Calculated properties

AlSb in F-43m, Li on Al's site | HSE06 hybrid DFT | nearest-neighbour Li–Sb distance, charge state -2: 2.59 angstrom | displacement of Li from the lattice site in charge state -2: 0.09 angstrom